DFT results

formula & system & theory & remark & ΔE$_{B}$(O 1s) relative to the O average in the defect-free film (mean of 32 sites) [eV] & minimum ΔE$_{B}$(O 1s) over 32 sites, referenced to the mean for O in the defect-free film [eV] & O 1s binding energy minus its mean over O atoms in the defect-free film, highest of 32 sites [eV] & O 1s core-level binding energy shift relative to the O average in the defect-free film, averaged over the 3 sites bonded to 1 Ga and 3 Zn [eV] & O 1s core-level binding energy shift relative to the O average in the defect-free film, averaged over the 6 sites bonded to 2 In and 1 Ga [eV] & O 1s core-level binding energy shift relative to the O average in the defect-free film, averaged over the 3 sites bonded to 1 In and 2 Ga [eV] \\
\hline
amorphous InGaZnO4 (cooled at 270 K/ps) & O atom (of those within 4 Å) whose 1s level changes most at interstitial H (charge -1) & r2SCAN ΔSCF & not checked against measurements; a learned potential made the glass; without the cell's charged background, about 0.2 eV higher per unit of positive charge; some sites aren't minima in HSE06; some sites include a lasting rearrangement of the glass; most sites probably have a lower form & -0.23 & -1.16 & 0.45 & 0.12 & -0.18 & -0.14 \\